- Zr2ScSb (I-4, #82): r2SCAN+rVV10 (remark: the magnetic order is undecided) maximum atomic magnetic moment μ_max 0.21 μ_B, volume magnetization μ0M 0.07 T, modulus of the electron spin polarization P(EF) 28 %, lowest energy among non-FM spin configurations, referenced to FM 1 meV per magnetic atom
- TaLa6O12 (P-1, #2): PBE0 (remark: the magnetic order is undecided) maximum atomic magnetic moment μ_max 0.48 μ_B, volume magnetization μ0M 0.04 T, lowest energy among non-FM spin configurations, referenced to FM 0.0 meV per magnetic atom
- Al36(CN)N35 (Cm): DFT-r2SCAN (remark: the magnetic order is undecided) maximum atomic magnetic moment μ_max 0.34 μ_B, volume magnetization μ0M 0.03 T
- Bi16Ge16TcTe47 (P1, #1): r2SCAN+rVV10 (remark: the magnetic order is undecided) maximum atomic magnetic moment μ_max 2.45 μ_B, volume magnetization μ0M 0.01 T, lowest energy among non-FM spin configurations, referenced to FM 0.0 meV per magnetic atom
- IrFeMg (P4/nmm, #129): DFT-r2SCAN (remark: the magnetic order is undecided) maximum atomic magnetic moment μ_max 3.13 μ_B, volume magnetization μ0M 0.89 T, modulus of the electron spin polarization P(EF) 4 %, lowest energy among non-FM spin configurations, referenced to FM 4 meV per magnetic atom
- Al4Cu3Co (P4/mmm, #123): DFT-r2SCAN (remark: the magnetic order is undecided) maximum atomic magnetic moment μ_max 0.88 μ_B, volume magnetization μ0M 0.00 T, modulus of the electron spin polarization P(EF) 0.00 %, lowest energy among non-FM spin configurations, referenced to FM -7 meV per magnetic atom
- NbNi (R-3m): DFT-r2SCAN (remark: the magnetic order is undecided) maximum atomic magnetic moment μ_max 0.56 μ_B, volume magnetization μ0M 0.11 T, modulus of the electron spin polarization P(EF) 5 %, lowest energy among non-FM spin configurations, referenced to FM 0.0 meV per magnetic atom
- AlPt4Fe3 (Pmmm, #47): DFT-r2SCAN maximum atomic magnetic moment μ_max 3.29 μ_B, volume magnetization μ0M 1.11 T, modulus of the electron spin polarization P(EF) 57 %, lowest energy among non-FM spin configurations, referenced to FM 21 meV per magnetic atom
- SbSi31O64 (C2, #5): DFT-r2SCAN (remark: the magnetic order is undecided) maximum atomic magnetic moment μ_max 0.20 μ_B, volume magnetization μ0M 0.01 T
- Ti5Se (C2/m): DFT-r2SCAN maximum atomic magnetic moment μ_max 0.87 μ_B, volume magnetization μ0M 0.00 T, modulus of the electron spin polarization P(EF) 0.00 %, lowest energy among non-FM spin configurations, referenced to FM -7 meV per magnetic atom
- Ag8Pd(BC4N4)7(CN)4 (P1): DFT-r2SCAN (remark: the magnetic order is undecided) maximum atomic magnetic moment μ_max 0.32 μ_B, volume magnetization μ0M 0.01 T, lowest energy among non-FM spin configurations, referenced to FM 0.0 meV per magnetic atom
- V3Ti (Cmmm, #65): DFT-r2SCAN maximum atomic magnetic moment μ_max 1.08 μ_B, volume magnetization μ0M 0.00 T, modulus of the electron spin polarization P(EF) 0.00 %, lowest energy among non-FM spin configurations, referenced to FM -34 meV per magnetic atom